| Formula | Case | Method | Remark | C 1s ΔBE due to the defect (initial state, single atom, r = 0.4 Å from the defect centre) [eV] | C 1s ΔBE due to the defect (initial state, single atom, r = 1.3 Å from the defect centre) [eV] | C 1s ΔBE due to the defect (initial state, single atom, r = 1.9 Å from the defect centre) [eV] | Si 2p ΔBE due to the defect (initial state, single atom, r = 2.5 Å from the defect centre) [eV] | Si 2p ΔBE due to the defect (initial state, single atom, r = 2.7 Å from the defect centre) [eV] | C 1s ΔBE due to the defect (initial state, single atom, r = 2.7 Å from the defect centre) [eV] |
|---|---|---|---|---|---|---|---|---|---|
| SiO2/4H-SiC (polar faces, model 4) | regular C-C bond with added 2 H (charge 0; 0.6 Å into the 4H-SiC from the interface at the Si face (0001) of 4H-SiC; nearest its centre are C at 0.4 Å, H at 1.1 Å and C at 1.3 Å) in a stack | PBEsol on HSE06 geometries | atoms' shifts narrowly missed their lab check; one small model of the interface; the named bond stays whole, and another breaks | -0.73 | -0.10 | -0.09 | -0.15 | 0.06 | -1.32 |